Calculated properties

At the PBE0-D3(BJ)//ωB97X-D3(BJ) level, the gas-phase dissociative electron attachment e⁻ + Co(CO)(NO)(thf) → Co(CO)(thf) + NO⁻ (thf: tetrahydrofuran) (remark: not checked against measurements) shows an E_th (thermochemical, 0 K) of 1.71 eV.
At the CCSD(T)//ωB97X-D3(BJ) level, the gas-phase dissociative electron attachment e⁻ + SiCl(OMe)3 → SiCl(OMe)2⁻ + OCH3 (remark: not checked against measurements) shows an E_th (thermochemical, 0 K) of 3.29 eV.
According to r2SCAN-D4//ωB97X-D3(BJ), the gas-phase dissociative electron attachment e⁻ + YH(NMe2)2 → Y(NMe2)2 + H⁻ (remark: not checked against measurements) has an E_th (thermochemical, 0 K) of 2.27 eV.
According to r2SCAN-D4//ωB97X-D3(BJ), the gas-phase dissociative electron attachment e⁻ + Sc(NH2)(OiPr)2 → Sc(NH2)(OiPr) + OiPr⁻ (remark: not checked against measurements) has an E_th (thermochemical, 0 K) of 3.23 eV.